{"formula": "amorphous InGaZnO4 of low density (5.24 g/cm³)", "case": "O atom (bonded to 2 Ga and 1 Zn; 2.81 Å from the defect) at interstitial H (charge -1; as H on metal; nearest metals Ga at 1.6 Å, Zn at 3.1 Å, Zn at 3.2 Å, Ga at 3.2 Å and Zn at 3.3 Å)", "xc": "DFT (r2SCAN)", "remark": "not checked against measurements; a learned potential made the glass; usually not the lowest form at this charge; without the cell's charged background, about 0.2 eV higher per unit of positive charge; with the core hole its sign may differ", "initial-state O 1s core-level binding energy shift relative to the O average in the defect-free film [eV]": 0.04, "ΔEB(O 1s, initial state) with respect to the same site in the defect-free cell [eV]": -0.13}